First-principles data

| Compound | Symmetry | Case | Theory | Remark | Result |
|---|---|---|---|---|---|
| Bi2SeTe2 | - | sheet, 2L, parallel orientation, Te eclipsing Te | r2SCAN+D3(BJ) | doubtful | ionization potential 6.0 eV |
| platinum nickel silicide PtNiSi2 | Pmn2_1 | - | PBEsol | - | density of states within about 0.4 eV of the Fermi level 0.271 states/eV per atom |
| titanium vanadium silicide TiVSi2 | Immm | - | PET-OMat-S (machine-learned potential) | - | volume 14 Å³ per atom |
| SnZrSrBaO6 | Pmm2 | 2/2 superlattice | rigid-ion Morse (force field) | - | bulk modulus 166 GPa |
| Pt2STe | - | sheet, bilayer, 180° twist, S on top of Pt | PBE+D3(BJ) | doubtful | work function 4.6 eV |
| CuSr2O2Br | R-3m | - | PBE+D3(BJ) | - | mean electron effective mass 0.98 electron masses |
| HfGeZr2O8 | P1 | 1/1 superlattice | PBE | - | density 6.751 g/cm³; mean distance to the nearest neighbour 1.964 Å; lattice constant a 5.068 Å; lattice constant b 5.111 Å; lattice constant c 5.389 Å; mean distance from Hf to its 7 nearest neighbours 2.192 Å |
| cobalt platinum silicide CoPtSi2 | P4mm | - | LDA | doubtful: it includes the strain energy of another functional's geometry | formation energy -0.6 eV per atom |